First-principles data

| formula | space group | system | functional | remark | result |
|---|---|---|---|---|---|
| Th$_4$Si$_3$S | #65 | (2 0 1) face | r²SCAN | on (201), with the saddle 0.14 eV below the gas | r2SCAN activation energy for NH$_3$ dissociation from the gas phase 0.00 eV |
| NbFeAl | #38 | (1 0 0) face | r²SCAN | on the Nb side of (100), with the saddle 0.09 eV below the gas | r2SCAN activation energy for NH$_3$ dissociation from the gas phase 0.00 eV |
| CoCu$_3$Ga$_6$ | #156 | (10$\bar{1}$2) face | r²SCAN | on the first side of (10−12), N next to Ga, H to Co | r2SCAN activation energy for NH$_3$ dissociation from the gas phase 0.42 eV; r²SCAN barrier height ΔE‡ for dissociating adsorbed NH$_3$ 1.31 eV; r2SCAN transition-state energy for NH$_3$ dissociation 0.415 eV |
| Cu$_2$InGaO$_4$ | #164 | (11$\bar{2}$0) face | r²SCAN | on (11−20), with the saddle 0.84 eV below the gas | r2SCAN activation energy for NH$_3$ dissociation from the gas phase 0.00 eV |
| Er$_4$Ni$_3$Si | #25 | (0 0 1) face | r²SCAN | on the first side of (001), with the saddle 0.24 eV below the gas | r2SCAN activation energy for NH$_3$ dissociation from the gas phase 0.00 eV |